Calculated properties

formula, symmetry, method, net magnetic moment [μB/atom]
hexagonal MgSb, P6_3/mmc, r²SCAN, 0.00
BiCl3, Immm, r²SCAN+rVV10, 0.00
Cs3SrCl5, Cm, PBEsol, 0.00
rhombohedral BiCaBr2, R-3m, rev-vdW-DF2, 0.00